First-principles data

formula  case  functional  remark  energy of the initial state relative to the neutral dangling bond alone, H2 in the gas and a hole at the valence edge of Ge [eV]  energy of the transition state relative to the neutral dangling bond alone, H2 in the gas and a hole at the valence edge of Ge [eV]
germanium dangling bond back-bonded to three germanium atoms near the interface of GeO₂ with Ge(001)  0.9 Å into the Ge from interface 1, total charge +1, reaction: Ge-H + H on an anion → bare Ge + H2  r²SCAN  one path at one site in one model; a lower spin state wasn't relaxed; not checked against measurements  -0.63  0.61